Relaxed structures from a DFT study of the reaction O-Hf(OiPr)3* → O-Hf(OH)(OiPr)2* + MeCH=CH2 (alkene elimination; following O-H* + Hf(OiPr)4 → O-Hf(OiPr)3* + iPrOH; the grafted Hf is bonded to one O and one OH of the surface) on α-cristobalite SiO2(101) with 4.9 single silanols per nm²

They can include metastable forms, forms that only their symmetry keeps from distorting, and reference structures, such as a clean host or a free molecule. Many lattices were held, and may come from another functional. Learned potentials proposed many of the starting structures, and made any amorphous part.

A slab (6 C, 30 H, 1 Hf, 67 O and 32 Si atoms), relaxed in r2SCAN+rVV10 with the first 40 atoms held:
136
Lattice="12.8567 0 0 -2.0524 12.6918 0 0 0 25" pbc="T T F"
H 7.08 2.814 6
H 3.353 5.987 6
H -0.375 9.16 6
H 8.755 12.333 6
H 1.73 0.184 6.474
H 10.859 3.357 6.474
H 7.132 6.53 6.474
H 3.405 9.703 6.474
O 5.86 1.102 7.332
O 2.133 4.275 7.332
O 11.262 7.448 7.332
O 7.535 10.621 7.332
Si 6.589 2.542 7.355
Si 2.862 5.715 7.355
Si -0.866 8.888 7.355
Si 8.264 12.061 7.355
Si 2.254 0.294 7.843
O 9.266 0.518 7.774
Si 11.383 3.467 7.843
O 5.539 3.691 7.774
Si 7.656 6.64 7.843
O 1.812 6.864 7.774
Si 3.929 9.813 7.843
O 10.942 10.037 7.774
O 0 2.816 7.898
O 9.129 5.989 7.898
O 5.402 9.162 7.898
O 1.675 12.335 7.898
Si 5.232 0.017 8.345
O 2.383 1.84 8.29
Si 1.505 3.19 8.345
O 11.512 5.013 8.29
Si 10.634 6.363 8.345
O 7.785 8.186 8.29
Si 6.907 9.536 8.345
O 4.058 11.358 8.29
O 7.806 2.577 8.414
O 4.078 5.75 8.414
O 0.351 8.923 8.414
O 9.48 12.096 8.414
Si 9.104 1.719 8.851
O 10.409 2.673 8.866
Si 5.379 4.893 8.853
O 6.682 5.847 8.868
Si 1.65 8.067 8.86
O 2.958 9.015 8.866
Si 10.774 11.24 8.851
O -0.772 12.187 8.869
O 5.288 0.652 9.828
O 1.538 3.803 9.837
O 10.673 6.996 9.828
O 6.939 10.163 9.828
O 8.889 1.149 10.345
O 10.507 10.692 10.346
O 5.189 4.326 10.357
O 1.448 7.526 10.373
O 1.812 11.589 11.136
O 0.092 2.103 11.246
O 9.245 5.283 11.216
O 5.519 8.452 11.235
Si 4.633 0.318 11.262
Si 0.876 3.517 11.276
Si 10.011 6.711 11.266
Si 6.284 9.883 11.27
O 3.588 1.505 11.621
O -0.135 4.726 11.623
O 8.974 7.895 11.617
O 5.249 11.071 11.615
Si 9.392 1.321 11.874
Si 5.675 4.503 11.893
Si 1.913 7.709 11.918
O -0.339 10.203 11.946
Si 11.04 10.837 11.866
O 10.862 0.686 12.054
O 7.156 3.913 12.123
O 3.395 7.108 12.13
O 9.527 2.881 12.289
O 5.744 6.055 12.332
Si 1.173 10.653 12.309
O -1.69 12.38 12.345
O 5.766 0.326 12.413
Si 12.391 1.081 12.389
O 2.053 3.519 12.396
Si 8.708 4.267 12.367
O 11.167 6.72 12.399
Si 4.944 7.458 12.387
O 1.996 9.257 12.378
O 7.45 9.902 12.391
Si 3.383 2.661 12.718
O 8.346 0.544 12.826
O 4.648 3.654 12.822
Si -0.37 5.855 12.762
Si 8.758 9.027 12.758
O 10.039 10.012 12.838
Si 5.061 12.188 12.779
O 0.89 6.863 12.851
O 1.26 11.498 13.661
O -0.284 1.832 13.815
O 8.923 4.982 13.821
O 5.133 8.183 13.837
O 3.124 1.895 14.16
H -0.464 4.171 14.224
H 9.827 4.942 14.168
O -0.697 5.109 14.176
H 6.039 8.212 14.179
O 8.418 8.309 14.18
H 4.75 10.533 14.239
O 4.93 11.481 14.228
H 8.713 7.397 14.288
H 0.26 1.387 14.519
H -0.433 9.161 14.625
H 2.437 2.295 14.716
H 6.214 1.262 15.225
H 2.043 9.018 15.206
Hf 0.998 12.426 15.376
O 1.319 0.786 15.668
C -0.676 8.981 15.678
H -0.816 7.904 15.811
H 11.237 9.484 15.903
H 4.784 3.113 16.035
O 4.61 0.463 16.209
C 5.807 1.22 16.247
C 1.774 8.83 16.251
H 0.754 0.502 16.393
H 1.717 7.748 16.398
O 0.569 10.896 16.438
C 0.443 9.489 16.573
C 5.499 2.634 16.709
H 6.412 3.237 16.72
H 4.939 12.201 16.79
H 2.564 9.23 16.891
C 6.808 0.523 17.148
H 7.758 1.064 17.155
H 0.185 9.29 17.623
H 5.078 2.619 17.718
H 6.423 0.478 18.171
